We ran BEEF-vdW on rev-vdW-DF2 geometries on an ordered monolayer of the carboxylic acid C7H6O2 (R-COOH → RCOO* + H*, R = phenyl, H* on a surface anion) on pristine (001) facet of monoclinic-phase HfO2 (remark: not checked against measurements; a small difference, which magnifies errors; at one density or more, includes a rearrangement of the surface) and found that its reaction energy per added molecule (on going from 2.53 to 3.79 per nm², negative if favourable) is -1.3 eV.
When an inhibitor layer of (tert-butyl)(dimethylamino)dimethylsilane (bound by SiMe2(tBu)(NMe2) + H* → SiC6H15* + C2H7N) on methylated amorphous SiO2 with 2.8 × 10¹⁴ Si-CH3/cm² and 1.4 × 10¹⁴ OH/cm² (SiOCH model) (in-plane cell area 1.45 nm²) is calculated with optB88-vdW//r²SCAN+rVV10 (remark: r2SCAN+rVV10 missed its lab check on layers' densities and losses; one more molecule would fit; one patch of a glass that a learned potential made; the slab may have a lower form), the reaction energy per added molecule (from 0 to 0.7 per nm²) is -1.21 eV and the reaction energy per added molecule (from 0.7 to 1.4 per nm²) is -0.49 eV.
When an inhibitor layer of trimethoxy(phenyl)silane (bound by SiPh(OMe)3 + H* → SiC8H11O2* + CH4O) on a-Al2O3 with a surface OH coverage of 7.2 per nm² (in-plane cell area 1.11 nm²) is calculated with HSE06-D3(BJ)//r²SCAN+rVV10 (remark: r2SCAN+rVV10 missed its lab check on layers' densities and losses; one patch of a glass that a learned potential made; sensitive to the site; the full layer is bonded otherwise than a lone molecule; the slab has a lower form), the reaction energy per added molecule (from 1.8 to 2.7 per nm²) is -0.38 eV and the reaction energy per added molecule (from 2.7 to 3.6 per nm²) is 0.65 eV.
We ran RPBE//r²SCAN+rVV10 on an inhibitor layer of methoxytrimethylsilane (bound by SiMe3(OMe) → SiC4H11O* + ½ H2) on bare Cu(111) slab (in-plane cell area 1.48 nm²) (remark: r2SCAN+rVV10 missed its lab check on layers' densities and losses; this layer may not form) and found that its reaction energy per added molecule (from 0 to 0.7 per nm²) is 1.67 eV, its reaction energy per added molecule (from 0.7 to 1.3 per nm²) is 1.60 eV and its reaction energy per added molecule (from 1.3 to 2 per nm²) is 1.85 eV.
When an inhibitor layer of butanoic acid (bound by nPrCOOH → C4H7O* + O* + ½ H2) on bare W(110) slab (in-plane cell area 1.48 nm²) is calculated with rev-vdW-DF2//r²SCAN+rVV10 (remark: r2SCAN+rVV10 missed its lab check on layers' densities and losses; the first product reacted further), the reaction energy per added molecule (from 4 to 4.7 per nm²) is -1.61 eV.
We ran rev-vdW-DF2 on an ordered monolayer of the phosphonic acid C8H19O3P (R-PO(OH)2 → RPO3* + H2, R = octyl) on unmodified molybdenum (110) (remark: not checked against measurements; a small difference, which magnifies errors) and found that its reaction energy per added molecule (on going from 3.58 to 4.09 per nm², negative if favourable) is -3.3 eV and its reaction energy per added molecule (on going from 4.09 to 4.77 per nm², negative if favourable) is -3.3 eV.